Within transition-state theory on r2SCAN+rVV10, the reaction Al(iBu)3 → Al(iBu)2* + iBu* (Al(iBu)3 = triisobutylaluminium) at a full inhibitor layer of butanethiol (bound by BuSH → C4H9S* + ½ H2; 5.9 per nm²) on clean molybdenum (110) surface (1.54 nm² cell, gas at 10 Pa) (remark: not checked against measurements; a surface atom is drawn up, over an unknown barrier; from a constrained structure, not a true saddle; its electronic state is in doubt; the inhibitors move aside, over an unknown barrier; with estimated vibrations) is found to have a log10 of the attempt frequency for reaction from the adsorbed state in s⁻¹ at 250 °C of 11.9 and a log10 of the rate constant from the adsorbed state in s⁻¹ at 250 °C of -67.6.
Within transition-state theory on r2SCAN+rVV10, the reaction [C4H9Si]H* + HfCl4 → [C4H9Si]HfCl3* + HCl at a full inhibitor layer of butylsilane (bound by SiH3(nBu) → SiC4H10* + H2; 6.3 per nm²), less one molecule per cell, on clean ruthenium (0001) surface (1.57 nm² cell, gas at 10 Pa) (remark: not checked against measurements; from a constrained structure, not a true saddle; the reference layer relaxed to a lower form; the top may be a constrained point on the way into the layer; with estimated vibrations) is found to have a log10 of the attempt frequency for reaction from the adsorbed state in s⁻¹ at 250 °C of 12.4 and a log10 of the rate constant from the adsorbed state in s⁻¹ at 250 °C of -12.6.
The reaction Mo(cht)(CO)3 → C10H7MoO3* + H* (by C-H scission; Mo(cht)(CO)3 = tricarbonyl(cycloheptatriene)molybdenum) at a full inhibitor layer of butanethiol (bound by BuSH → C4H9S* + ½ H2; 6.1 per nm²), less one molecule per cell, on bare W(110) (1.48 nm² cell, gas at 10 Pa) was studied in transition-state theory on r2SCAN+rVV10 (remark: not checked against measurements; the inhibitors move aside, over an unknown barrier; the reference layer relaxed to a lower form; with estimated vibrations), where its log10 of the attempt frequency for reaction from the adsorbed state in s⁻¹ at 250 °C equals 9.4.
Within transition-state theory on r2SCAN+rVV10, the reaction O-H* + Ru(tmm)(CO)3 → O-Ru(CO)3(tmm·H)* (Ru(tmm)(CO)3 = tricarbonyl(trimethylenemethane)ruthenium) on monoclinic HfO₂(1̄11) hydroxylated to 2.3 OH/nm² at terminal sites and 2.3 OH/nm² at bridging sites (1.31 nm² cell, gas at 10 Pa) (remark: this method missed its lab check on sticking probabilities; a lower path may exist; the adsorbed and transition states count from slightly different forms of the surface; the reference surface relaxed to a lower form; the surface rearranged as it relaxed; with estimated vibrations) is found to have a log10 of the attempt frequency for reaction from the adsorbed state in s⁻¹ at 250 °C of 11.7 and a log10 of the rate constant from the adsorbed state in s⁻¹ at 250 °C of -0.6.
Within transition-state theory on r2SCAN+rVV10, the reaction Ru(acac)2(CO)2 → C12H13O6Ru* + H* (by C-H scission, with the H going to the surface's N; Ru(acac)2(CO)2 = bis(acetylacetonato)dicarbonylruthenium) at a full inhibitor layer of butanethiol (bound by BuSH → C4H9S* + ½ H2; 5.6 per nm²), less one molecule per cell, on pristine (100) surface of TiN (1.78 nm² cell, gas at 10 Pa) (remark: not checked against measurements; from a constrained structure, not a true saddle; its electronic state is in doubt; the reference layer relaxed to a lower form; with estimated vibrations) is found to have a log10 of the attempt frequency for reaction from the adsorbed state in s⁻¹ at 250 °C of 9.7 and a log10 of the rate constant from the adsorbed state in s⁻¹ at 250 °C of -33.9.
Within transition-state theory on r2SCAN+rVV10, the reaction Ru(EtCp)2 → Ru(EtCp)* + EtCp* (Ru(EtCp)2 = bis(ethylcyclopentadienyl)ruthenium) at a full inhibitor layer of butanoic acid (bound by nPrCOOH → C4H7O2* + ½ H2; 6.1 per nm²), less one molecule per cell, on clean copper (111) surface (1.48 nm² cell, gas at 10 Pa) (remark: not checked against measurements; a surface atom is drawn up, over an unknown barrier; from a constrained structure, not a true saddle; the inhibitors move aside, over an unknown barrier; with estimated vibrations) is found to have a log10 of the attempt frequency for reaction from the adsorbed state in s⁻¹ at 250 °C of 13.9 and a log10 of the rate constant from the adsorbed state in s⁻¹ at 250 °C of -29.8.
Within transition-state theory on r2SCAN+rVV10, the reaction Si(NCO)4 → SiC4N4O4(CH3)* (in which the surface's Si-C bond parts, with what it took from the surface in brackets) on methyl-terminated amorphous SiO₂ with residual OH (2.8 Si-CH₃ and 1.4 OH per nm²), a model of SiOCH (1.45 nm² cell, gas at 10 Pa) (remark: this method missed its lab check on sticking probabilities; one patch of a glass that a learned potential made; the slab may have a lower form; with estimated vibrations) is found to have a log10 of the attempt frequency for reaction from the adsorbed state in s⁻¹ at 250 °C of 12.8 and a log10 of the rate constant from the adsorbed state in s⁻¹ at 250 °C of -13.4.